| compound | space group | method | incompressibility [GPa] |
|---|---|---|---|
| CaCeO3 | Pnma, #62 | r2SCAN | 127 |